First-principles data

| Crystal | Symmetry | Functional | Result | measured |
|---|---|---|---|---|
| Pt₅Zr | Cmmm, orthorhombic | r2SCAN | plasma frequency 4.56 eV; r.m.s. Fermi speed 4.45 ×10⁵ m/s; ρ0λ product 11.5 ×10⁻¹⁶ Ω m²; ħω_p,min 3.89 eV; maximum Drude plasma frequency 4.93 eV; resistivity × MFP along the best axis 9.93 ×10⁻¹⁶ Ω m² | - |
| WMo2 | I4/mmm | r2SCAN | average Bader charge of W -0.10 e; average Bader charge of Mo 0.05 e | - |
| NiFe₅Ta₆ | Immm, orthorhombic | r2SCAN | Ta–Fe nearest-neighbor distance 2.63 angstrom; Ta–Ni nearest-neighbor distance 2.66 angstrom | - |
| lead(II) oxide | Fmm2, orthorhombic | r2SCAN+rVV10 | calculated electronic band gap 2.12 eV | PbO (litharge (α, tetragonal), P4/nmm): band gap = 1.9 eV |
| AuScSnSe3 | Pnma | r2SCAN+rVV10 | atomic volume 24.6 Å3/atom | - |
| SnGe₂O₆ | C2/c, monoclinic | r2SCAN | calculated direct band gap deformation potential ∂Eg,dir/∂ln V -4.60 eV; inverse volume compressibility 76.9 GPa | - |
| MnSrC | P4/nmm, tetragonal | r2SCAN+rVV10 | density of states at the Fermi level 0.24 per eV per atom | - |
| Ag₂CeTeO₆ | R-3, rhombohedral | r2SCAN | E_form -1.59 eV per atom | - |